Calculated properties

Q: What does r2SCAN+rVV10 give for a Xe atom (bonded to 2 F) of intact adsorbed XeF2 on pristine surface of amorphous InGaZnO₄ (surface coverage 0.86 nm⁻²) (remark: one small patch, and a learned potential made the glass; at best metastable, as a reacted form is lower)?
A: The shortest Xe–F bond length is 2.02 angstrom, the d_max(Xe–F) is 2.04 angstrom and the vertical offset Δz from the highest non-H atom of the pre-adsorption surface is 0.1 angstrom.

Task: estimate the r2SCAN+rVV10 result for a Xe atom (bonded to 2 F) of intact adsorbed XeF2 on hydroxylated (1̄11) surface of monoclinic HfO₂ with 2.3 terminal and 2.3 bridging OH groups per nm² (surface coverage 0.76 nm⁻²) (remark: at best metastable, as a reacted form is lower).
Answer: shortest Xe–F bond length 1.97 angstrom, d_max(Xe–F) 2.08 angstrom and vertical offset Δz from the highest non-H atom of the pre-adsorption surface 1.6 angstrom